Calculations on a (010)-oriented Ga2GeSiO7 surface [Cm] (film thickness 4.1 Å) with PBE yield a mean nearest-neighbour (NN) spacing of 1.785 angstrom, a geometric slab thickness excluding atomic radii of 3.005 angstrom and a minimum distance between any two atoms of 1.696 angstrom.
With PBEsol, we obtain for the (010) surface of CsCrCl3 [C2/m] (14.2 Å film) (remark: not the ground state) a mean nearest-neighbour (NN) spacing of 2.583 angstrom, a geometric slab thickness excluding atomic radii of 13.77 angstrom and a minimum distance between any two atoms of 2.346 angstrom.
With PBE, we obtain for a (110)-oriented AuIn surface [P4/mmm] (film thickness 8.0 Å) a mean nearest-neighbour (NN) spacing of 2.977 angstrom, a geometric slab thickness excluding atomic radii of 5.430 angstrom and a minimum distance between any two atoms of 2.977 angstrom.
With PBE, we obtain for a two-dimensional structure of TaVNb2S8 a mean nearest-neighbour (NN) spacing of 2.439 angstrom, an out-of-plane distance between the outermost atoms of 3.089 angstrom, a lattice parameter along the a axis of 6.735 angstrom, a b-axis length of 11.68 angstrom, an average distance between Ta and its 6 nearest neighbours of 2.465 angstrom and an average distance between V and its 6 nearest neighbours of 2.418 angstrom.
With PBE, we obtain for a (110)-oriented ordered W0.8Mo0.2 surface [C2/m] (film thickness 4.2 Å) a mean nearest-neighbour (NN) spacing of 2.502 angstrom, a geometric slab thickness excluding atomic radii of 2.918 angstrom and a minimum distance between any two atoms of 2.465 angstrom.
With PBEsol, we obtain for a (11-20)-oriented delta-tungsten mononitride surface (film thickness 5.7 Å) a mean nearest-neighbour (NN) spacing of 2.090 angstrom, a geometric slab thickness excluding atomic radii of 4.096 angstrom and a minimum distance between any two atoms of 2.069 angstrom.
Calculations on a (100)-oriented HfMoN2 surface [Pnnm] (film thickness 7.5 Å) with PBEsol yield a mean nearest-neighbour (NN) spacing of 2.147 angstrom, a geometric slab thickness excluding atomic radii of 6.193 angstrom and a minimum distance between any two atoms of 2.085 angstrom.
Calculations on a (11-20)-oriented PdNiSi4 surface [R-3m] (film thickness 5.9 Å) with PBEsol yield a mean nearest-neighbour (NN) spacing of 2.350 angstrom, a geometric slab thickness excluding atomic radii of 4.190 angstrom and a minimum distance between any two atoms of 2.296 angstrom.
With PBEsol, we obtain for a (100)-oriented ordered Ta0.5Nb0.5N surface [Imm2] (film thickness 7.3 Å) a mean nearest-neighbour (NN) spacing of 2.129 angstrom, a geometric slab thickness excluding atomic radii of 5.711 angstrom and a minimum distance between any two atoms of 2.039 angstrom.
Calculations on the (10-10) surface of GaAl [R-3m] (8.3 Å film) with PBEsol yield a mean nearest-neighbour (NN) spacing of 2.761 angstrom, a geometric slab thickness excluding atomic radii of 7.266 angstrom and a minimum distance between any two atoms of 2.739 angstrom.
Calculations on the (110) surface of MgGeP2 [I-42d] (4.1 Å film) with PBE yield a mean nearest-neighbour (NN) spacing of 2.298 angstrom, a geometric slab thickness excluding atomic radii of 2.986 angstrom and a minimum distance between any two atoms of 2.220 angstrom.
Calculations on a (10-10)-oriented Au5CuSn6 surface [P-3m1] (film thickness 11.2 Å) with PBEsol yield a mean nearest-neighbour (NN) spacing of 2.719 angstrom, a geometric slab thickness excluding atomic radii of 9.607 angstrom and a minimum distance between any two atoms of 2.558 angstrom.
Calculations on a (100)-oriented Ag2CuAl surface [I-4m2] (film thickness 5.7 Å) with PBEsol yield a mean nearest-neighbour (NN) spacing of 2.700 angstrom, a geometric slab thickness excluding atomic radii of 3.913 angstrom and a minimum distance between any two atoms of 2.638 angstrom.
Calculations on a (110)-oriented thorium digermanide surface [I41/amd] (film thickness 5.7 Å) with r2SCAN yield a mean nearest-neighbour (NN) spacing of 2.657 angstrom, a geometric slab thickness excluding atomic radii of 3.968 angstrom and a minimum distance between any two atoms of 2.471 angstrom.
With PBE+D3(BJ), we obtain for a two-dimensional structure of In3AlGa2S3Se3 [Cm] (1 monolayer) a mean nearest-neighbour (NN) spacing of 2.491 angstrom, an out-of-plane distance between the outermost atoms of 5.049 angstrom and a lattice parameter along the a axis of 6.568 angstrom.
With PBEsol, we obtain for a (100)-oriented tetragonal strontium titanate surface (film thickness 8.2 Å) a mean nearest-neighbour (NN) spacing of 1.997 angstrom, a geometric slab thickness excluding atomic radii of 7.526 angstrom and a minimum distance between any two atoms of 1.760 angstrom.
With PBE, we obtain for a slab cut parallel to the (001) plane of indium phosphide (roughly 14 Å in thickness, outermost In sites occupied by B) a mean nearest-neighbour (NN) spacing of 2.339 angstrom, an out-of-plane distance between the outermost atoms of 10.65 angstrom and a distance from a substituent to the closest unsubstituted atom of the slab of 1.905 angstrom.
Calculations on a (0001)-oriented 4H-silver surface [P63/mmc] (film thickness 7.0 Å) with r2SCAN yield a mean nearest-neighbour (NN) spacing of 2.879 angstrom, a geometric slab thickness excluding atomic radii of 4.680 angstrom and a minimum distance between any two atoms of 2.879 angstrom.
Calculations on a sheet of InGaSSe [R3m] (3 layers) with PBE+D3(BJ) yield a mean nearest-neighbour (NN) spacing of 2.508 angstrom, an out-of-plane distance between the outermost atoms of 21.03 angstrom and a mean layer spacing of 8.007 angstrom.
Calculations on a two-dimensional structure of β-gallium telluride (2-layer stack) with PBE+D3(BJ) yield a mean nearest-neighbour (NN) spacing of 2.564 angstrom, an out-of-plane distance between the outermost atoms of 13.36 angstrom and a mean layer spacing of 8.352 angstrom.
With LDA, we obtain for a (100)-oriented NaAg2SbS4 surface [I-42m] (film thickness 15.2 Å) a mean nearest-neighbour (NN) spacing of 2.412 angstrom, a geometric slab thickness excluding atomic radii of 14.92 angstrom and a minimum distance between any two atoms of 2.330 angstrom.
With r2SCAN, we obtain for a (100)-oriented PtNiSi2 surface [Pmn21] (film thickness 3.5 Å) a mean nearest-neighbour (NN) spacing of 2.223 angstrom, a geometric slab thickness excluding atomic radii of 1.698 angstrom and a minimum distance between any two atoms of 2.177 angstrom.
Calculations on a (100)-oriented ordered PdGe0.5Si0.5 surface [Pmn21] (film thickness 3.5 Å) with PBE yield a mean nearest-neighbour (NN) spacing of 2.359 angstrom, a geometric slab thickness excluding atomic radii of 2.674 angstrom and a minimum distance between any two atoms of 2.307 angstrom.
With PBEsol, we obtain for a (11-20)-oriented ordered CdSe0.5Te0.5 surface [P3m1] (film thickness 4.4 Å) a mean nearest-neighbour (NN) spacing of 2.614 angstrom, a geometric slab thickness excluding atomic radii of 2.981 angstrom and a minimum distance between any two atoms of 2.566 angstrom.